## TiSn5O12 in P-421m, (001) surface
DFT-r2SCAN results
ionization potential: 5.93 eV

## SiBC₂ in F-43m, no. 216
HSE06, on the structure from r2SCAN, of the electrons alone, at long wavelengths results
optical birefringence from the HSE06 hybrid functional: 0.000
HSE06 refractive index: 2.114

## Fe2IrH6 in R-3m
DFT-r2SCAN results
remark: the magnetic order is undecided
max. atomic moment: 2.92 μ_B
magnetization: 1.01 T
magnitude of the spin polarisation P at the Fermi energy: 100 %
energy by which FM order is favored over the best competing order: 1.8 meV per magnetic atom

## TiTa₃Al₃ in P-6m2, no. 187
DFT-r2SCAN results
cell volume per atom: 16.5 Å³/atom

## Sr₃V₃Mo₄S₁₄F₃ in Pm, no. 6, spin-unpolarized
DFT-r2SCAN results
formation energy per atom: -1.68 eV atom⁻¹

## Mg₄Hg₂CdGa in I4/mcm, no. 140
DFT-r2SCAN results
ρ: 6.80 g cm⁻³
E_coh per atom: 1.61 eV atom⁻¹
DOS(EF): 0.352 per eV per atom

## Ge(SeO₃)₂ in P-3, no. 147
r2SCAN+rVV10 results
formation energy per atom: -1.07 eV atom⁻¹

## La2RuN3 in C2/c
Meep, on r2SCAN+rVV10 results
WGP extinction ratio at 248 nm: 29.9 dB
transmittance of the wire-grid polariser at a wavelength of 248 nm: 45 %

## KSbS₂ (102) in C2/c, no. 15
r2SCAN+rVV10 results
γ_surf: 0.28 J/m^2

## Mg2CdIn6Ge3P12 in I222
DFT-r2SCAN results
formation energy per atom: -0.35 eV atom⁻¹

## RbZnBrCl₂ in Pnma, no. 62
r2SCAN+rVV10 results
cell volume per atom: 29.1 Å³/atom

## ordered SnSe₀.₇₅S₀.₂₅ in R-3m, no. 166
r2SCAN+rVV10 results
ρ: 5.50 g cm⁻³
E_coh per atom: 3.55 eV atom⁻¹